Simulation summary

At the DFT (r2SCAN) level, IrCu3 [Pm-3m] shows a G of 61 GPa and a tensile modulus of 166 GPa.
At the hybrid DFT (HSE06) level, Zn₂K₂Se₃ [C2/c] shows a theoretical lowest direct bandgap of 2.63 eV.
At the G₀W₀@r2SCAN (with r2SCAN's spin-orbit coupling added) level, 1T-platinum disulfide shows a lowest direct bandgap relative to the fundamental bandgap (one-shot GW with spin-orbit interaction) of 0.29 eV.
According to the study of a defect in HSE06 (with r2SCAN's lattice and size correction), interstitial Mg in Ag3Cu3P2S8 [P1] has a HSE06 donor charge transition level below the conduction band minimum of 1.22 eV and a distance of the deepest charge transition level from the closer band edge, calculated with HSE06 of 1.21 eV.
At the DFT (r2SCAN) level, RbAu3Ge2 [Pmmn] shows a total magnetic moment per atom of 0.00 μ_B/atom.
At the r2SCAN+rVV10 level, MoSc₂O₆ [P4₂/mnm] shows a ΔHf of -3.11 eV per atom.
According to DFT (r2SCAN), the (012) surface plane of Zn₅Au₅Ca₂ [Pmmm] has a WF of 3.49 eV.
At the r2SCAN+U level, honeycomb-ordered Ni₂Na₃SbO₆ shows a volume of 10.8 Å^3/atom.